gaseous ZrF4(NH3), name: amminetetrafluorozirconium
functional: B2GP-PLYP-D3(BJ)//ωB97X-D3(BJ)
remark: not checked against measurements
ionization energy without geometry relaxation: 13.04 eV
adiabatic ionization potential (cation consists of loosely bound fragments): 10.38 eV

gaseous Cu(dmap), name: (1-dimethylamino-2-propoxo)copper
functional: r²SCAN-D4//ωB97X-D3(BJ)
remark: not checked against measurements; the double hybrid and the other functionals disagree
ionization energy without geometry relaxation: 6.87 eV

gaseous SiH(NMe2)3, name: tris(dimethylamino)silane (3DMAS)
functional: PBE0-D3(BJ)//ωB97X-D3(BJ)
remark: not checked against measurements
ionization energy without geometry relaxation: 7.39 eV
adiabatic IE: 7.11 eV

gaseous LaH(OMe)2, name: hydridodimethoxolanthanum
functional: B2GP-PLYP-D3(BJ)//ωB97X-D3(BJ)
remark: not checked against measurements
ionization energy without geometry relaxation: 8.07 eV
adiabatic ionisation potential (AIP) for forming the rearranged cation: 6.82 eV
EA (vertical): 0.44 eV
electron affinity E(optimized neutral) − E(optimized anion): 0.51 eV
anion vertical detachment energy: 0.61 eV